Calculated properties

With r2SCAN, we obtain for SrZn3Al2 (space group Cmcm) a plasma frequency of 4.07 eV, a rms Fermi velocity of 7.43 ×10⁵ m/s, a resistivity times mean free path of 23.0 ×10⁻¹⁶ Ω m², a lowest plasma frequency of 2.65 eV, a highest plasma frequency of 4.94 eV and a resistivity times mean free path along best axis of 15.8 ×10⁻¹⁶ Ω m².

Calculations on Co3NiN (space group Pm-3m) with r2SCAN yield a plasma frequency of 3.48 eV, a rms Fermi velocity of 2.17 ×10⁵ m/s, a resistivity times mean free path of 10.2 ×10⁻¹⁶ Ω m² and a spin polarisation of current of -12 %.

With r2SCAN+rVV10, we obtain for KYCuS3 (space group P21/m) a plasma frequency of 1.57 eV, a rms Fermi velocity of 2.06 ×10⁵ m/s, a resistivity times mean free path of 43.3 ×10⁻¹⁶ Ω m², a lowest plasma frequency of 0.55 eV, a highest plasma frequency of 2.36 eV and a resistivity times mean free path along best axis of 20.5 ×10⁻¹⁶ Ω m².

Calculations on ZrTa3 (space group Cmmm) with r2SCAN yield a plasma frequency of 6.39 eV, a rms Fermi velocity of 4.66 ×10⁵ m/s, a resistivity times mean free path of 6.06 ×10⁻¹⁶ Ω m², a lowest plasma frequency of 5.28 eV, a highest plasma frequency of 7.65 eV and a resistivity times mean free path along best axis of 4.21 ×10⁻¹⁶ Ω m².

With r2SCAN, we obtain for SrPt3Rh4O12 (space group Im-3) a plasma frequency of 1.14 eV, a rms Fermi velocity of 1.47 ×10⁵ m/s, a resistivity times mean free path of 60.2 ×10⁻¹⁶ Ω m² and a spin polarisation of current of 27 %.

Calculations on La3Cu3Au (space group Imm2) with r2SCAN yield a plasma frequency of 3.05 eV, a rms Fermi velocity of 3.42 ×10⁵ m/s, a resistivity times mean free path of 19.5 ×10⁻¹⁶ Ω m², a lowest plasma frequency of 2.73 eV, a highest plasma frequency of 3.52 eV and a resistivity times mean free path along best axis of 15.7 ×10⁻¹⁶ Ω m².

With r2SCAN, we obtain for PtAgAu (space group P3m1) a plasma frequency of 6.98 eV, a rms Fermi velocity of 9.13 ×10⁵ m/s, a resistivity times mean free path of 9.50 ×10⁻¹⁶ Ω m², a lowest plasma frequency of 5.72 eV, a highest plasma frequency of 7.53 eV and a resistivity times mean free path along best axis of 7.99 ×10⁻¹⁶ Ω m².

With r2SCAN, we obtain for Ca3RhIn2 (space group C2/c) a plasma frequency of 2.51 eV, a rms Fermi velocity of 3.99 ×10⁵ m/s, a resistivity times mean free path of 33.3 ×10⁻¹⁶ Ω m², a lowest plasma frequency of 2.13 eV, a highest plasma frequency of 2.93 eV and a resistivity times mean free path along best axis of 27.3 ×10⁻¹⁶ Ω m².

With r2SCAN, we obtain for Sr2PdO4 (space group I4/mmm) a plasma frequency of 2.19 eV, a rms Fermi velocity of 2.45 ×10⁵ m/s, a resistivity times mean free path of 40.3 ×10⁻¹⁶ Ω m², a lowest plasma frequency of 0.27 eV, a highest plasma frequency of 2.68 eV and a resistivity times mean free path along best axis of 27.4 ×10⁻¹⁶ Ω m².

With r2SCAN, we obtain for Fe6RhIr (space group P4/mmm) a plasma frequency of 5.28 eV, a rms Fermi velocity of 6.88 ×10⁵ m/s, a resistivity times mean free path of 13.9 ×10⁻¹⁶ Ω m², a lowest plasma frequency of 5.24 eV, a highest plasma frequency of 5.36 eV and a resistivity times mean free path along best axis of 13.3 ×10⁻¹⁶ Ω m².

Calculations on LiSr2Pt4Ge3 (space group P-4m2) with r2SCAN yield a plasma frequency of 4.23 eV, a rms Fermi velocity of 5.38 ×10⁵ m/s, a resistivity times mean free path of 15.3 ×10⁻¹⁶ Ω m², a lowest plasma frequency of 3.38 eV, a highest plasma frequency of 4.60 eV and a resistivity times mean free path along best axis of 12.5 ×10⁻¹⁶ Ω m².

With r2SCAN, we obtain for Ta2ZnAl3 (space group P63/mmc) a plasma frequency of 3.81 eV, a rms Fermi velocity of 5.50 ×10⁵ m/s, a resistivity times mean free path of 19.5 ×10⁻¹⁶ Ω m², a lowest plasma frequency of 3.56 eV, a highest plasma frequency of 4.26 eV and a resistivity times mean free path along best axis of 16.8 ×10⁻¹⁶ Ω m².

With r2SCAN, we obtain for RhZn2Ge (space group P63/mmc) a plasma frequency of 5.68 eV, a rms Fermi velocity of 10.1 ×10⁵ m/s, a resistivity times mean free path of 15.9 ×10⁻¹⁶ Ω m², a lowest plasma frequency of 2.63 eV, a highest plasma frequency of 6.70 eV and a resistivity times mean free path along best axis of 11.5 ×10⁻¹⁶ Ω m².

With r2SCAN, we obtain for Ti2CuGa2 (space group P4/mbm) a plasma frequency of 2.44 eV, a rms Fermi velocity of 2.96 ×10⁵ m/s, a resistivity times mean free path of 25.2 ×10⁻¹⁶ Ω m², a lowest plasma frequency of 2.03 eV, a highest plasma frequency of 3.11 eV and a resistivity times mean free path along best axis of 14.9 ×10⁻¹⁶ Ω m².

With r2SCAN, we obtain for Ag3Zr3S8 (space group R-3m) a plasma frequency of 1.67 eV, a rms Fermi velocity of 2.57 ×10⁵ m/s, a resistivity times mean free path of 47.6 ×10⁻¹⁶ Ω m², a lowest plasma frequency of 1.51 eV, a highest plasma frequency of 1.94 eV and a resistivity times mean free path along best axis of 38.0 ×10⁻¹⁶ Ω m².

With r2SCAN, we obtain for LaZrNbN3 (space group P21/m) a plasma frequency of 2.63 eV, a rms Fermi velocity of 3.37 ×10⁵ m/s, a resistivity times mean free path of 24.9 ×10⁻¹⁶ Ω m², a lowest plasma frequency of 1.78 eV, a highest plasma frequency of 3.35 eV and a resistivity times mean free path along best axis of 15.3 ×10⁻¹⁶ Ω m².

Calculations on Sr3Zn4 (space group Cmcm) with r2SCAN yield a plasma frequency of 2.89 eV, a rms Fermi velocity of 3.54 ×10⁵ m/s, a resistivity times mean free path of 24.2 ×10⁻¹⁶ Ω m², a lowest plasma frequency of 1.57 eV, a highest plasma frequency of 3.60 eV and a resistivity times mean free path along best axis of 15.6 ×10⁻¹⁶ Ω m².

With r2SCAN, we obtain for Y5Pd4Ga (space group P4/mmm) a plasma frequency of 4.84 eV, a rms Fermi velocity of 5.89 ×10⁵ m/s, a resistivity times mean free path of 13.1 ×10⁻¹⁶ Ω m², a lowest plasma frequency of 4.02 eV, a highest plasma frequency of 5.20 eV and a resistivity times mean free path along best axis of 11.4 ×10⁻¹⁶ Ω m².

Calculations on Ba2ScGeS5 (space group Cmc21) with r2SCAN+rVV10 yield a plasma frequency of 2.26 eV, a rms Fermi velocity of 10.9 ×10⁵ m/s, a resistivity times mean free path of 104 ×10⁻¹⁶ Ω m², a lowest plasma frequency of 0.07 eV, a highest plasma frequency of 3.91 eV and a resistivity times mean free path along best axis of 34.8 ×10⁻¹⁶ Ω m².

With r2SCAN, we obtain for V6RuGe (space group Pm-3) a plasma frequency of 3.09 eV, a rms Fermi velocity of 2.51 ×10⁵ m/s and a resistivity times mean free path of 14.6 ×10⁻¹⁶ Ω m².

With r2SCAN, we obtain for Co3Ni2 (space group P4/mmm) a plasma frequency of 6.90 eV, a rms Fermi velocity of 5.50 ×10⁵ m/s, a resistivity times mean free path of 7.39 ×10⁻¹⁶ Ω m², a lowest plasma frequency of 6.57 eV, a highest plasma frequency of 7.05 eV and a resistivity times mean free path along best axis of 6.29 ×10⁻¹⁶ Ω m².

With r2SCAN+rVV10, we obtain for CaSnSb2 (space group I4/mcm) a plasma frequency of 2.09 eV, a rms Fermi velocity of 4.76 ×10⁵ m/s, a resistivity times mean free path of 59.5 ×10⁻¹⁶ Ω m², a lowest plasma frequency of 2.03 eV, a highest plasma frequency of 2.22 eV and a resistivity times mean free path along best axis of 57.3 ×10⁻¹⁶ Ω m².

With r2SCAN, we obtain for SrSn2 (space group R-3m) a plasma frequency of 1.46 eV, a rms Fermi velocity of 4.38 ×10⁵ m/s, a resistivity times mean free path of 115 ×10⁻¹⁶ Ω m², a lowest plasma frequency of 1.28 eV, a highest plasma frequency of 1.75 eV and a resistivity times mean free path along best axis of 88.7 ×10⁻¹⁶ Ω m².

With r2SCAN, we obtain for YFeNiGe2 (space group I-4m2) a plasma frequency of 2.50 eV, a rms Fermi velocity of 2.56 ×10⁵ m/s, a resistivity times mean free path of 20.8 ×10⁻¹⁶ Ω m², a lowest plasma frequency of 2.28 eV, a highest plasma frequency of 2.60 eV and a resistivity times mean free path along best axis of 19.0 ×10⁻¹⁶ Ω m².

Calculations on Ag5Sn3 (space group Cmcm) with r2SCAN yield a plasma frequency of 5.09 eV, a rms Fermi velocity of 7.37 ×10⁵ m/s, a resistivity times mean free path of 15.2 ×10⁻¹⁶ Ω m², a lowest plasma frequency of 4.92 eV, a highest plasma frequency of 5.30 eV and a resistivity times mean free path along best axis of 14.5 ×10⁻¹⁶ Ω m².

Calculations on Hf4CoAu (space group P4/mmm) with r2SCAN yield a plasma frequency of 3.36 eV, a rms Fermi velocity of 3.42 ×10⁵ m/s, a resistivity times mean free path of 19.3 ×10⁻¹⁶ Ω m², a lowest plasma frequency of 1.62 eV, a highest plasma frequency of 3.95 eV and a resistivity times mean free path along best axis of 14.0 ×10⁻¹⁶ Ω m².

Calculations on YAu4Zn2Al (space group R-3m) with r2SCAN yield a plasma frequency of 6.30 eV, a rms Fermi velocity of 9.32 ×10⁵ m/s, a resistivity times mean free path of 11.9 ×10⁻¹⁶ Ω m², a lowest plasma frequency of 5.27 eV, a highest plasma frequency of 6.75 eV and a resistivity times mean free path along best axis of 10.6 ×10⁻¹⁶ Ω m².

Calculations on IrGa (space group C2/m) with r2SCAN yield a plasma frequency of 4.81 eV, a rms Fermi velocity of 4.20 ×10⁵ m/s, a resistivity times mean free path of 10.5 ×10⁻¹⁶ Ω m², a lowest plasma frequency of 3.76 eV, a highest plasma frequency of 5.51 eV and a resistivity times mean free path along best axis of 8.88 ×10⁻¹⁶ Ω m².

With r2SCAN, we obtain for ScTi2Zn6 (space group P6/mmm) a plasma frequency of 3.90 eV, a rms Fermi velocity of 4.16 ×10⁵ m/s, a resistivity times mean free path of 14.2 ×10⁻¹⁶ Ω m², a lowest plasma frequency of 2.95 eV, a highest plasma frequency of 5.30 eV and a resistivity times mean free path along best axis of 7.66 ×10⁻¹⁶ Ω m².

With r2SCAN, we obtain for Ba2NiTe2F2 (space group P-4m2) a plasma frequency of 2.23 eV, a rms Fermi velocity of 3.37 ×10⁵ m/s, a resistivity times mean free path of 36.0 ×10⁻¹⁶ Ω m², a lowest plasma frequency of 0.17 eV, a highest plasma frequency of 2.73 eV and a resistivity times mean free path along best axis of 24.0 ×10⁻¹⁶ Ω m².

With r2SCAN, we obtain for Cu3Au3Zn (space group P63/m) a plasma frequency of 6.99 eV, a rms Fermi velocity of 10.1 ×10⁵ m/s, a resistivity times mean free path of 10.6 ×10⁻¹⁶ Ω m², a lowest plasma frequency of 6.47 eV, a highest plasma frequency of 7.91 eV and a resistivity times mean free path along best axis of 8.54 ×10⁻¹⁶ Ω m².

Calculations on Nb2NiSe4 (space group C2/m) with r2SCAN yield a plasma frequency of 1.52 eV, a rms Fermi velocity of 1.88 ×10⁵ m/s, a resistivity times mean free path of 44.7 ×10⁻¹⁶ Ω m², a lowest plasma frequency of 1.16 eV, a highest plasma frequency of 1.92 eV and a resistivity times mean free path along best axis of 27.9 ×10⁻¹⁶ Ω m².